Calculated properties

According to LC-ωPBE-D3(BJ)/SMD//B3LYP-D4, Si(OH)3–OSiH3 + H3O⁺(aq) (Si–O acid hydrolysis, SiO2 cluster model) (2 further explicit waters, etchant at 1 mol/L, associative path) (remark: this method missed its lab check; the change with temperature is unreliable; probably too high, as the hydronium must stay beside the bond) has a log10 of the Eyring rate per bond in s⁻¹ (80 °C, 1 mol/L of etchant) of -0.7 and a log10 of the Eyring rate per bond in s⁻¹ (160 °C, 1 mol/L of etchant) of 0.2.
According to ωB97M-V/C-PCM//B3LYP-D4, the aqueous cleavage of the Si-O bond of SiF3-OPO(OH)2 (a cluster model of phosphosilicate glass) by HF with H3O⁺ (3 further explicit waters, etchant at 1 mol/L, its parts already together, associative path) (remark: this method missed its lab check; the change with temperature is unreliable) has a log10 of the Eyring rate per bond in s⁻¹ (80 °C, 1 mol/L of preassociated etchant) of 6.7.
According to LC-ωPBE-D3(BJ)/SMD//B3LYP-D4, the aqueous cleavage of the Si-O bond of Si(OH)3-OH by HF (1 further explicit water, etchant at 1 mol/L, associative path) (remark: this method missed its lab check; the change with temperature is unreliable) has a log10 of the Eyring rate per bond in s⁻¹ (80 °C, 1 mol/L of etchant) of -0.7.
According to LC-ωPBE-D3(BJ)/SMD//B3LYP-D4, the aqueous oxidation of the Si-Si bond of SiH2F-SiH3 (a cluster model of silicon) by peracetic acid (3 further explicit waters, etchant at 1 mol/L, multistep oxidation) (remark: this method missed its lab check; the change with temperature is unreliable) has a log10 of the Eyring rate per bond in s⁻¹ (80 °C, 1 mol/L of etchant) of -2.5.
At the PBE0-D3(BJ)/SMD//B3LYP-D4 level, the aqueous oxidation of the Si-Si bond of SiF-Si across the dimer of a nine-atom cage cut from Si(100) and capped with H (a cluster model of silicon) by HO2⁻ (3 further explicit waters, etchant at 1 mol/L, multistep oxidation) (remark: this method missed its lab check; the change with temperature is unreliable) shows a log10 of the Eyring rate per bond in s⁻¹ (80 °C, 1 mol/L of etchant) of 5.3.
According to PBE0-D3(BJ)/SMD//B3LYP-D4, the aqueous cleavage of the Si-O bond of SiH-O at a corner of the cage Si4O6, whose other corners bear H (a cluster model of hydrogen silsesquioxane) by HF (3 further explicit waters, etchant at 1 mol/L, associative path) (remark: this method missed its lab check; the change with temperature is unreliable) has a log10 of the Eyring rate per bond in s⁻¹ (80 °C, 1 mol/L of etchant) of 5.6.
According to PBE0-D3(BJ)/SMD//B3LYP-D4, the aqueous cleavage of the In-O bond of In(OH)2(H2O)-OZn(OH)(H2O)2 (a cluster model of an oxide of In, Ga, Zn or Sn, such as IGZO or ITO) by HF with H3O⁺ (3 further explicit waters, etchant at 1 mol/L, its parts already together, a path on which the metal first binds the new group) (remark: this method missed its lab check; the change with temperature is unreliable; the metal has fewer neighbors than in many solids, so may react far more easily than its film; the metal may hold too few waters; ωB97M-V's barriers on metals are below measured ones; forms with a further bridge, which can be much lower, were left out) has a log10 of the Eyring rate per bond in s⁻¹ (80 °C, 1 mol/L of preassociated etchant) of 7.0.
At the LC-ωPBE-D3(BJ)/SMD//B3LYP-D4 level, the aqueous cleavage of the Si-Si bond of Si(OH)-Si across the dimer of a nine-atom cage cut from Si(100) and capped with H (a cluster model of silicon) by water (3 further explicit waters, in pure water, direct path with no adduct) (remark: this method missed its lab check; the change with temperature is unreliable; a lower path may exist) shows a log10 of the Eyring rate per bond in s⁻¹ (80 °C, in pure water) of -1.2 and a log10 of the Eyring rate per bond in s⁻¹ (160 °C, in pure water) of -0.2.